DFT-LDA gives CaSn$_{2}$O$_{3}$ (Pnma, orthorhombic) a hole conductivity effective mass (directional harmonic mean) of 0.915 m_e.

HSE06+D3(BJ) gives a sheet of VMoNbS6 (Cm) (1 layer) a CBM depth below vacuum of 5.8 eV.

r²SCAN predicts that the (110) surface of Y4RuCu3 (P4/mmm) (12.0 Å film) has a WF of 3.4 eV.

MS1 gives the (110) face of HfAgCuIn (F$\bar{4}$3m, cubic) (13.8-Å-thick slab) a calculated energy gap of 0.0 eV.

mBEEF predicts that the (10-11) surface of InCrO3 (R-3) (8.6 Å film) has a CBM depth below vacuum of 4.8 eV.

SOGGA gives PbSn$_{3}$S$_{4}$ (Pm, monoclinic) a hole conductivity effective mass (directional harmonic mean) of 0.166 m_e.

r²SCAN gives the (10$\bar{1}$0) face of FeCo$_{2}$ (P$\bar{3}$m1, trigonal) (10.2-Å-thick slab) a γ$_{surf}$ of 2.7 J/m^2.

PET-OMat-S (machine-learned potential) gives a Mn dopant on a Ni site (site 2 of 7) in PtNi$_{7}$Ge$_{5}$Si$_{3}$ (Pm, monoclinic) (site fraction 1/14) a substitution energy E$_{sub}$ of 0.5 eV.

GGA-PBEsol gives RhAsP (P2$_{1}$/c, monoclinic) a transverse acoustic velocity v$_{T}$ in polycrystalline form of 3.727 km/s and a Debye temperature from elastic constants of 488.5 K.

HSE predicts that the (11-20) surface of Ga5NP3As (R3m) (7.5 Å film) has a calculated energy gap of 1.9 eV.

r²SCAN gives a neutral H interstitial in RaHN (I4mm, tetragonal) (24-atom supercell, elemental reference states) a defect formation enthalpy ΔH$_{f}$ of 1.6 eV.

r²SCAN-L predicts that ordered Mg$_{0.5}$Cd$_{0.5}$S$_{0.5}$Se$_{0.5}$ (Cm, monoclinic) has a hole conductivity effective mass (directional harmonic mean) of 0.621 m_e.